When the fourth intermediate in the aqueous cleavage of the Si-N bond of Si(NH2)2(OH)-NHSiH3 (a cluster model of silicon nitride) by water (helped by H2PO4⁻) (3 further explicit waters, etchant at 1 mol/L, associative path; at this point: adduct) is calculated with ωB97M-V/SMD//B3LYP-D4, the Wiberg index of the scissile Si–N bond to the leaving group is 0.65, the central Si atomic charge (IAO) is 1.75 e and the IAO charge on the leaving N is -1.19 e.
When the second intermediate in the aqueous cleavage of the Si-N bond of Si(NH2)(OH)2-N(SiH3)2 (a cluster model of silicon nitride) by water (helped by H3PO4) (3 further explicit waters, etchant at 1 mol/L, associative path; at this point: adduct) is calculated with ωB97M-V/SMD//B3LYP-D4, the Wiberg index of the scissile Si–N bond to the leaving group is 0.67, the central Si atomic charge (IAO) is 1.80 e and the IAO charge on the leaving N is -1.34 e.
When the first transition state in the aqueous cleavage of the Si-N bond of SiF3-NHSiH3 (a cluster model of silicon nitride) by F⁻ with NH4⁺ (3 further explicit waters, etchant at 1 mol/L, its parts already together, associative path; at this point: Si-F forms) is calculated with ωB97M-V/SMD//B3LYP-D4, the Wiberg index of the scissile Si–N bond to the leaving group is 0.86, the central Si atomic charge (IAO) is 2.06 e, the IAO charge on the leaving N is -1.22 e and the WBI of the forming Si–F bond is 0.04.
We ran ωB97M-V/SMD//B3LYP-D4 on the first transition state in the aqueous cleavage of the Si-N bond of SiF3-NHSiH3 (a cluster model of silicon nitride) by HF with H3O⁺ (3 further explicit waters, etchant at 1 mol/L, its parts already together, associative path; at this point: Si-F forms and H transfer) (remark: the vibrations don't confirm a saddle) and found that its Wiberg index of the scissile Si–N bond to the leaving group is 0.86, its central Si atomic charge (IAO) is 2.06 e, its IAO charge on the leaving N is -1.21 e and its WBI of the forming Si–F bond is 0.06.
When the sixth transition state in the aqueous cleavage of the Si-N bond of Si(NH2)2F-NHSiH3 (a cluster model of silicon nitride) by water (6 further explicit waters, in pure water, associative path; at this point: Si-N breaks) is calculated with ωB97M-V/SMD//B3LYP-D4, the Wiberg index of the scissile Si–N bond to the leaving group is 0.09, the central Si atomic charge (IAO) is 1.85 e and the IAO charge on the leaving N is -1.00 e.